First-principles data

(10$\bar{1}$0) Mn$_{5}$Co surface (No. 189), film thickness 3.7 Å by PBEsol+SOC (remark: doubtful) => work function 4.11 eV
(100) MgGaNO surface (No. 29), film thickness 11.2 Å by SOGGA (remark: doubtful: it includes the strain energy of another functional's geometry) => surface formation energy 1.61 J/m²
L12 TiPt$_{3}$, Gd substitutional on Ti ($\mathrm{Gd_{Ti}}$), substitution level 1/8 by SevenNet-0 (machine-learned potential) => substitution energy E$_{sub}$ -0.21 eV
Ca$_{2}$Pt$_{3}$CuAl$_{4}$ (No. 115), neutral Al-on-Pt antisite defect ($\mathrm{Al_{Pt}}$) (4-fold site), 30-atom supercell by r2SCAN+SOC => DOS within ~0.4 eV of E$_{F}$ 0.439 states/eV per atom
(110) BaPdCuGa$_{2}$ surface (No. 129), film thickness 10.9 Å by r2SCAN+SOC => surface formation energy 0.86 J/m²
In2GaAlSb4 (Pm), neutral In vacancy (site 3 of 4), 32-atom cell, from the pure elements by SOGGA11 (remark: doubtful: it includes the strain energy of another functional's geometry) => formation energy 2.01 eV
ordered Ga$_{0.625}$Al$_{0.375}$As$_{0.75}$Sb$_{0.25}$ (No. 6), Te substitutional on Sb ($\mathrm{Te_{Sb}}$) (next to 1 Al and 3 Ga), substitution level 1/4 by DFT-r2SCAN => a 8.228 Å, unit-cell parameter b 4.121 Å, length of lattice vector c 12.26 Å, ⟨d⟩ from the doped site to its 4 NNs 2.715 Å, relative change in volume per atom 1.002 %
CaCo$_{4}$P$_{2}$ (No. 136), Y substitutional on Ca ($\mathrm{Y_{Ca}}$), substitution level 1/4 by HISS => DOS within ~0.4 eV of E$_{F}$ 0.425 states/eV per atom
(110) Zr$_{3}$Nb$_{2}$N$_{5}$ surface (No. 12), film thickness 12.0 Å by DFT-PBEsol => DOS within ~0.2 eV of E$_{F}$ 0.369 states/eV per atom
Cs2U2O7 (C2/m) by r2SCANh => calculated largest energy gap near the Fermi level 2.950 eV, calculated occupied-unoccupied gap 2.950 eV
LiTl (Pm-3m), (110) surface, 16.9 Å film by r2SCAN+SOC (remark: doubtful) => work function 3.62 eV
Y$_{4}$SiPTeSe (No. 10) by PET-OMat-S (machine-learned potential) => formation energy per atom -1.47 eV per atom
Cd4Zn3S7 (Imm2), P substituting for S (site 4 of 7), 1 in 14 by DFT-HSE06 => calculated largest energy gap near the Fermi level 1.801 eV, calculated occupied-unoccupied gap 0.000 eV
(11$\bar{2}$0) BaIrGaO$_{6}$ surface (No. 149), film thickness 7.8 Å by DFT-PBEsol => surface formation energy 0.62 J/m²
(0001) Sr$_{2}$PtIn$_{6}$ surface (No. 164), film thickness 12.6 Å by DFT-r2SCAN => work function 4.22 eV
(010) Ba$_{3}$Sr$_{2}$Pd surface (No. 71), film thickness 9.3 Å by DFT-r2SCAN => surface formation energy 0.35 J/m²